Relaxed structures from a DFT study of B on Ga's site at the As core of the 30° Shockley partial in GaAs (F-43m)

They can include metastable forms and reference structures, such as a clean host or a free molecule. Learned potentials proposed many of the starting structures, and made any amorphous part.

The defect in the dipole's cell (As288BGa287, charge +2), relaxed in r2SCAN:
576
Lattice="21.4436 -19.6645 0.9696 20.3312 19.6645 -0.8532 0 0 16.0337" pbc="T T T"
As 12.492 9.387 -0.355
Ga 28.723 10.228 -0.287
As 17.191 6.132 -0.184
As 24.151 6.123 -0.154
Ga 19.511 6.941 -0.152
Ga 26.457 6.938 -0.205
As 19.487 9.396 -0.168
As 26.427 9.391 -0.212
Ga 14.823 10.202 -0.233
Ga 21.804 10.208 -0.162
As 14.854 12.667 -0.206
Ga 24.12 13.481 -0.154
As 21.911 2.852 -0.071
Ga 17.26 3.682 -0.116
Ga 24.218 3.669 -0.097
As 21.809 12.665 -0.127
Ga 17.184 13.482 -0.138
As 24.149 15.936 -0.077
Ga 22.02 0.398 0.044
As 17.255 15.942 -0.048
Ga 19.585 16.777 -0.026
Ga 15.144 0.425 0.101
Ga 26.863 -2.864 0.239
Ga 12.962 -2.853 0.321
As 12.843 -0.361 0.342
As 29.297 -6.946 0.404
As 31.643 -3.593 0.397
Ga 10.729 -6.297 0.472
Ga 31.624 -6.077 0.497
As 10.757 -3.887 0.483
As 8.394 -7.001 0.593
Ga 6.115 -2.901 0.716
Ga 33.997 -2.815 0.86
As 6.207 -0.433 0.887
Ga 3.955 0.44 0.985
As 41.232 -0.423 1.101
Ga 38.94 0.413 1.165
As 4.232 2.886 1.208
As 34.165 -0.372 1.289
Ga 6.591 3.689 1.267
As 6.643 6.144 1.373
Ga 34.491 3.747 1.507
As 34.528 6.189 1.541
Ga 8.995 6.91 1.561
Ga 11.329 10.244 1.619
As 11.464 2.512 1.737
As 32.193 2.989 1.68
As 13.662 6.069 1.725
Ga 29.909 6.996 1.674
As 29.891 9.436 1.694
As 9.784 -0.52 1.773
Ga 13.715 3.595 1.812
As 27.622 6.133 1.79
Ga 15.993 6.912 1.805
As 15.989 9.378 1.783
As 22.966 9.397 1.838
Ga 18.314 10.2 1.833
Ga 25.277 10.214 1.801
As 25.279 12.671 1.831
As 18.433 2.86 1.911
As 25.382 2.853 1.912
Ga 20.745 3.672 1.921
Ga 27.681 3.676 1.852
As 20.68 6.127 1.86
Ga 22.993 6.94 1.851
As 18.336 12.662 1.869
Ga 20.656 13.483 1.885
As 23.213 -0.42 2.049
As 30.043 -0.415 1.955
B 11.702 0.356 1.995
Ga 25.518 0.399 2.011
As 20.714 15.943 1.973
Ga 23.031 16.775 1.953
As 16.276 -0.414 2.11
Ga 18.574 0.411 2.068
As 18.733 -16.787 2.211
Ga 21.045 -15.955 2.175
As 21.041 -3.683 2.19
Ga 16.406 -2.867 2.213
Ga 23.356 -2.872 2.193
As 21.109 -13.5 2.256
Ga 16.499 -12.664 2.315
Ga 23.43 -12.682 2.264
As 16.502 -10.213 2.337
As 23.452 -10.226 2.293
Ga 18.813 -9.403 2.293
Ga 25.778 -9.416 2.336
As 25.769 -6.958 2.309
As 18.789 -6.949 2.275
Ga 21.103 -6.138 2.259
As 14.115 -3.701 2.297
As 28.053 -3.686 2.286
Ga 30.374 -2.829 2.323
Ga 14.155 -6.156 2.35
Ga 28.097 -6.143 2.381
Ga 9.603 -2.944 2.411
Ga 32.169 0.649 2.386
As 30.455 -10.275 2.487
Ga 11.876 -9.439 2.468
As 11.861 -6.996 2.495
As 32.794 -6.943 2.536
Ga 7.254 -6.171 2.612
As 7.289 -3.715 2.664
Ga 35.133 -6.157 2.755
As 35.192 -3.696 2.844
Ga 7.59 0.434 2.757
Ga 37.545 -2.893 2.931
As 2.846 -0.424 2.975
Ga 0.56 0.424 3.036
As 37.794 -0.437 3.151
Ga 35.507 0.365 3.257
As 7.808 2.842 3.266
As 35.619 2.854 3.465
Ga 10.205 3.512 3.594
As 10.183 6.016 3.577
Ga 33.38 6.99 3.565
As 12.494 9.392 3.648
Ga 31.086 3.844 3.693
As 31.052 6.259 3.682
Ga 12.491 6.915 3.697
Ga 28.737 10.228 3.716
As 28.843 2.856 3.845
As 17.185 6.123 3.825
Ga 26.465 6.948 3.799
As 19.488 9.395 3.839
As 26.433 9.402 3.794
Ga 14.822 10.21 3.773
Ga 21.806 10.211 3.844
As 14.846 12.676 3.803
Ga 24.134 13.492 3.85
As 12.588 -0.344 3.911
As 14.932 2.856 3.852
As 21.916 2.854 3.935
Ga 17.256 3.671 3.898
Ga 24.22 3.669 3.91
As 24.158 6.125 3.852
Ga 19.507 6.938 3.855
As 21.819 12.67 3.877
Ga 17.176 13.484 3.874
As 24.192 15.953 3.924
Ga 14.978 0.413 4.026
Ga 22.055 0.402 4.045
Ga 28.914 0.374 3.98
As 17.236 15.944 3.971
Ga 19.563 16.775 3.987
As 19.758 -0.416 4.063
As 26.626 -0.426 4.059
As 22.19 -16.78 4.175
Ga 17.579 -15.96 4.23
Ga 24.52 -15.95 4.185
As 17.573 -3.685 4.216
As 24.53 -3.692 4.222
Ga 19.876 -2.869 4.184
Ga 12.906 -2.811 4.232
As 17.641 -13.501 4.304
As 24.588 -13.496 4.272
Ga 19.952 -12.68 4.267
Ga 26.921 -12.686 4.335
As 19.967 -10.223 4.296
Ga 22.285 -9.409 4.293
As 15.326 -6.956 4.339
As 22.267 -6.953 4.273
Ga 17.631 -6.138 4.28
Ga 24.589 -6.147 4.298
Ga 26.851 -2.872 4.256
As 13.05 -10.239 4.44
As 26.954 -10.225 4.354
Ga 15.349 -9.407 4.354
As 29.301 -6.943 4.411
As 31.66 -3.59 4.401
Ga 29.292 -9.419 4.462
Ga 10.673 -6.136 4.485
Ga 31.63 -6.075 4.502
As 10.637 -3.655 4.502
As 8.386 -6.986 4.601
Ga 6.181 -2.887 4.713
As 6.441 -0.426 4.806
Ga 34.039 -2.852 4.854
Ga 4.108 0.421 4.933
Ga 32.253 0.644 4.87
As 41.16 -0.423 5.128
Ga 38.87 0.417 5.207
As 4.255 2.876 5.204
As 34.38 -0.437 5.285
Ga 6.603 3.681 5.268
As 6.652 6.138 5.368
Ga 34.511 3.752 5.485
Ga 9.003 6.896 5.545
As 32.229 2.97 5.644
As 34.536 6.193 5.551
Ga 11.329 10.244 5.624
As 11.386 2.795 5.724
As 13.677 6.113 5.736
Ga 29.904 7.006 5.711
As 29.89 9.444 5.712
Ga 13.725 3.651 5.82
Ga 27.673 3.681 5.831
As 27.617 6.138 5.799
Ga 16.007 6.934 5.814
As 15.996 9.394 5.788
As 22.958 9.387 5.845
Ga 18.322 10.206 5.84
Ga 25.267 10.197 5.809
As 25.256 12.648 5.844
As 18.434 2.858 5.918
As 25.375 2.853 5.921
Ga 20.746 3.668 5.928
As 20.677 6.122 5.865
Ga 22.99 6.933 5.855
As 18.343 12.666 5.873
Ga 20.663 13.487 5.888
Ga 23.039 16.784 5.943
As 16.244 -0.414 6.018
As 30.24 -0.358 5.952
Ga 18.552 0.407 6.022
Ga 25.481 0.397 6.05
As 20.722 15.946 5.969
As 23.187 -0.423 6.076
As 18.718 -16.784 6.225
Ga 21.035 -15.951 6.186
As 14.09 -3.663 6.237
As 21.036 -3.684 6.205
Ga 16.392 -2.862 6.198
Ga 23.35 -2.875 6.206
Ga 11.601 0.38 6.15
As 21.105 -13.496 6.266
Ga 16.505 -12.662 6.322
Ga 23.426 -12.674 6.275
As 23.453 -10.218 6.302
Ga 18.813 -9.401 6.305
Ga 25.781 -9.408 6.346
As 18.786 -6.947 6.29
As 25.777 -6.948 6.318
Ga 14.148 -6.128 6.326
Ga 21.1 -6.138 6.272
As 28.076 -3.666 6.291
Ga 30.403 -2.792 6.322
As 16.504 -10.211 6.352
Ga 11.877 -9.44 6.442
As 11.863 -6.998 6.434
Ga 28.109 -6.129 6.387
As 30.459 -10.284 6.485
As 32.791 -6.942 6.546
Ga 7.226 -6.211 6.629
Ga 9.517 -3.002 6.622
As 7.221 -3.771 6.71
Ga 35.129 -6.156 6.774
As 35.177 -3.693 6.879
As 2.884 -0.413 6.912
Ga 7.346 0.435 6.948
Ga 37.525 -2.881 6.952
Ga 0.591 0.424 6.992
As 9.512 -0.609 7.232
As 37.711 -0.419 7.206
Ga 35.411 0.44 7.344
As 7.76 2.853 7.295
As 35.601 2.9 7.486
Ga 10.148 3.602 7.643
As 10.158 6.078 7.609
Ga 33.373 6.997 7.571
Ga 31.088 3.727 7.68
As 31.071 6.18 7.681
Ga 12.49 6.931 7.711
As 12.495 9.404 7.657
Ga 28.722 10.224 7.728
As 28.815 2.88 7.843
As 17.193 6.134 7.833
Ga 26.456 6.935 7.811
As 19.487 9.396 7.849
As 26.425 9.387 7.804
Ga 14.828 10.212 7.782
As 14.856 12.675 7.809
Ga 28.998 0.434 7.917
As 14.945 2.853 7.854
As 21.909 2.851 7.946
Ga 17.257 3.682 7.901
Ga 24.216 3.667 7.92
As 24.148 6.121 7.863
Ga 19.513 6.94 7.863
Ga 21.803 10.206 7.853
As 21.805 12.663 7.888
Ga 17.186 13.486 7.878
Ga 24.114 13.478 7.86
As 24.138 15.933 7.937
As 26.695 -0.414 8.037
As 17.256 15.945 7.968
Ga 19.586 16.779 7.99
As 12.943 -0.45 8.084
As 19.696 -0.412 8.068
Ga 15.193 0.411 8.051
Ga 22.007 0.396 8.057
As 22.196 -16.781 8.173
Ga 17.578 -15.954 8.247
Ga 24.526 -15.952 8.182
As 17.546 -3.675 8.219
As 24.539 -3.684 8.229
Ga 19.854 -2.864 8.191
As 17.64 -13.495 8.318
As 24.593 -13.498 8.272
Ga 19.952 -12.677 8.279
Ga 26.929 -12.694 8.337
As 19.97 -10.22 8.307
Ga 22.288 -9.406 8.304
As 15.3 -6.936 8.34
As 22.271 -6.95 8.283
Ga 17.612 -6.131 8.287
Ga 24.594 -6.141 8.306
Ga 12.981 -2.906 8.281
Ga 26.862 -2.865 8.257
As 13.028 -10.217 8.449
As 26.955 -10.231 8.36
Ga 15.333 -9.394 8.358
As 29.299 -6.949 8.418
As 31.644 -3.593 8.413
Ga 29.293 -9.426 8.464
Ga 10.727 -6.301 8.484
Ga 31.625 -6.077 8.512
As 10.755 -3.893 8.486
As 8.39 -7.007 8.608
Ga 6.1 -2.899 8.732
Ga 33.999 -2.815 8.876
As 6.142 -0.426 8.88
Ga 3.907 0.446 8.987
As 41.233 -0.421 9.118
Ga 38.94 0.413 9.182
As 4.223 2.887 9.223
As 34.168 -0.372 9.306
Ga 6.585 3.689 9.287
As 6.64 6.145 9.39
Ga 34.491 3.748 9.524
As 34.528 6.191 9.559
Ga 8.985 6.927 9.578
Ga 11.331 10.249 9.636
As 11.43 2.811 9.704
As 32.193 2.99 9.697
As 13.689 6.132 9.74
Ga 29.908 6.995 9.691
As 29.89 9.435 9.71
As 9.583 -0.619 9.765
Ga 13.744 3.677 9.817
As 27.621 6.132 9.807
Ga 16.016 6.946 9.822
As 16 9.403 9.8
Ga 25.269 10.201 9.817
As 25.262 12.654 9.846
As 18.428 2.858 9.928
As 25.38 2.852 9.929
Ga 20.741 3.67 9.938
Ga 27.68 3.675 9.869
As 20.677 6.124 9.877
Ga 22.99 6.935 9.867
As 22.96 9.39 9.854
Ga 18.324 10.213 9.85
As 18.34 12.672 9.886
Ga 20.659 13.488 9.903
As 30.045 -0.416 9.972
Ga 25.508 0.397 10.028
As 20.713 15.946 9.99
Ga 23.029 16.776 9.97
As 16.257 -0.411 10.12
As 23.199 -0.419 10.066
Ga 11.766 0.397 10.062
Ga 18.558 0.408 10.081
As 18.733 -16.786 10.228
Ga 21.045 -15.954 10.192
As 21.032 -3.679 10.206
Ga 16.399 -2.863 10.229
Ga 23.349 -2.872 10.21
As 21.111 -13.499 10.273
Ga 16.497 -12.656 10.332
Ga 23.433 -12.682 10.282
As 23.454 -10.226 10.31
Ga 18.809 -9.398 10.311
As 25.77 -6.959 10.326
As 18.782 -6.943 10.292
Ga 21.097 -6.134 10.276
As 14.105 -3.69 10.311
As 28.054 -3.689 10.303
Ga 30.374 -2.83 10.341
As 16.496 -10.202 10.355
Ga 25.781 -9.416 10.354
Ga 14.15 -6.145 10.364
Ga 28.1 -6.148 10.398
Ga 9.557 -3.005 10.418
Ga 32.17 0.649 10.402
As 30.453 -10.263 10.504
Ga 11.874 -9.436 10.485
As 11.858 -6.993 10.511
As 32.795 -6.939 10.553
Ga 7.234 -6.2 10.627
As 7.253 -3.755 10.68
Ga 35.135 -6.154 10.772
Ga 7.502 0.416 10.764
As 35.193 -3.693 10.861
Ga 37.547 -2.891 10.949
As 2.842 -0.423 10.998
Ga 0.557 0.423 11.058
As 37.797 -0.436 11.17
Ga 35.509 0.364 11.275
As 7.801 2.827 11.278
As 35.62 2.855 11.482
Ga 10.174 3.585 11.632
As 10.167 6.067 11.615
Ga 33.38 6.993 11.582
Ga 31.086 3.845 11.71
As 31.051 6.26 11.7
Ga 12.494 6.929 11.72
As 12.495 9.403 11.668
Ga 28.736 10.225 11.734
As 17.188 6.128 11.842
Ga 26.463 6.946 11.817
As 26.431 9.399 11.811
Ga 14.825 10.218 11.792
As 14.847 12.682 11.822
As 14.925 2.856 11.864
As 28.843 2.856 11.861
Ga 17.249 3.673 11.912
Ga 24.217 3.667 11.927
As 24.156 6.123 11.87
Ga 19.509 6.938 11.873
As 19.488 9.396 11.857
Ga 21.806 10.21 11.862
As 21.818 12.669 11.896
Ga 17.178 13.487 11.893
Ga 24.132 13.488 11.868
As 24.187 15.948 11.943
Ga 28.913 0.374 11.996
As 21.912 2.853 11.952
As 17.238 15.947 11.989
Ga 19.566 16.776 12.007
As 19.734 -0.413 12.09
As 26.624 -0.427 12.073
Ga 15.048 0.412 12.102
Ga 22.039 0.4 12.065
As 22.188 -16.78 12.193
Ga 17.579 -15.959 12.246
Ga 24.518 -15.95 12.204
As 17.563 -3.679 12.236
As 24.528 -3.691 12.237
Ga 19.868 -2.865 12.204
As 12.73 -0.428 12.218
As 17.641 -13.499 12.319
As 24.589 -13.496 12.291
Ga 19.953 -12.679 12.284
As 19.966 -10.221 12.311
Ga 22.285 -9.409 12.309
As 22.265 -6.953 12.288
Ga 17.623 -6.133 12.299
Ga 24.588 -6.147 12.314
Ga 12.937 -2.873 12.312
Ga 26.85 -2.874 12.271
Ga 26.923 -12.686 12.355
As 26.955 -10.226 12.374
Ga 15.344 -9.393 12.374
As 15.314 -6.938 12.366
As 29.303 -6.946 12.432
As 31.661 -3.591 12.419
As 13.048 -10.235 12.458
Ga 29.293 -9.422 12.488
Ga 10.668 -6.133 12.501
Ga 31.632 -6.076 12.522
As 10.634 -3.653 12.515
As 8.383 -6.991 12.616
Ga 6.176 -2.902 12.733
As 6.435 -0.44 12.84
Ga 34.04 -2.852 12.871
Ga 32.253 0.644 12.886
Ga 4.108 0.416 12.961
As 41.167 -0.422 13.154
Ga 38.875 0.416 13.228
As 4.256 2.873 13.222
As 34.38 -0.437 13.302
Ga 6.606 3.674 13.28
As 6.652 6.133 13.39
Ga 34.511 3.752 13.502
As 34.536 6.193 13.567
Ga 9 6.894 13.598
Ga 11.329 10.242 13.649
As 11.393 2.785 13.736
As 32.229 2.97 13.66
Ga 29.904 7.006 13.729
As 29.89 9.445 13.731
Ga 13.723 3.653 13.835
Ga 27.673 3.681 13.848
As 13.677 6.114 13.754
As 27.617 6.138 13.816
Ga 16.006 6.935 13.83
As 15.997 9.395 13.806
Ga 25.269 10.199 13.827
As 18.431 2.858 13.934
As 25.375 2.853 13.938
Ga 20.744 3.668 13.945
As 20.677 6.123 13.884
Ga 22.99 6.934 13.873
As 22.959 9.388 13.863
Ga 18.322 10.207 13.857
As 18.344 12.667 13.891
As 25.26 12.651 13.862
Ga 20.665 13.487 13.907
As 30.24 -0.358 13.967
As 20.726 15.947 13.988
Ga 23.044 16.783 13.965
As 16.242 -0.413 14.11
As 23.186 -0.423 14.091
Ga 18.551 0.407 14.075
Ga 25.48 0.397 14.064
As 18.719 -16.784 14.241
Ga 21.036 -15.953 14.205
As 21.035 -3.684 14.22
Ga 16.396 -2.863 14.231
Ga 23.349 -2.875 14.222
As 21.105 -13.497 14.283
Ga 16.504 -12.661 14.337
Ga 23.426 -12.675 14.292
As 23.453 -10.219 14.318
Ga 18.813 -9.401 14.321
As 18.785 -6.947 14.305
As 25.777 -6.949 14.334
Ga 21.099 -6.138 14.287
As 14.093 -3.66 14.325
As 28.076 -3.666 14.307
Ga 30.403 -2.792 14.338
Ga 11.641 0.398 14.317
As 16.503 -10.21 14.366
Ga 25.781 -9.408 14.364
Ga 14.146 -6.126 14.376
Ga 28.108 -6.129 14.405
As 30.458 -10.285 14.52
Ga 11.876 -9.436 14.46
As 11.86 -6.993 14.454
As 32.79 -6.944 14.567
Ga 7.232 -6.208 14.646
Ga 9.534 -2.994 14.648
As 7.235 -3.767 14.727
Ga 35.128 -6.156 14.793
As 35.177 -3.694 14.898
As 2.904 -0.416 14.947
Ga 37.525 -2.881 14.971
Ga 0.606 0.421 15.019
Ga 7.371 0.434 14.974
As 37.71 -0.419 15.224
As 9.55 -0.595 15.278
As 7.768 2.846 15.311
Ga 35.411 0.44 15.361
As 35.601 2.899 15.502
Ga 33.373 6.996 15.588
Ga 10.177 3.509 15.704
Ga 31.088 3.727 15.696
As 10.167 6.015 15.651
As 31.071 6.179 15.698
Ga 12.482 6.909 15.736
Ga 28.999 0.435 15.932
As 14.947 2.858 15.871
As 28.815 2.881 15.86
As 19.715 -0.415 16.097
As 26.697 -0.413 16.051
As 22.2 -16.782 16.192
Ga 24.53 -15.955 16.201
As 17.557 -3.681 16.242
As 24.54 -3.684 16.243
Ga 19.863 -2.867 16.212
Ga 17.578 -15.955 16.263
As 17.64 -13.497 16.332
As 24.592 -13.5 16.29
Ga 19.952 -12.679 16.295
As 19.97 -10.222 16.321
Ga 22.288 -9.407 16.319
As 22.272 -6.951 16.297
Ga 17.618 -6.136 16.307
Ga 24.595 -6.141 16.321
Ga 26.928 -12.697 16.356
As 26.955 -10.233 16.378
Ga 15.336 -9.405 16.377
As 15.309 -6.95 16.367
As 13.028 -10.218 16.465
Ga 29.29 -9.423 16.489
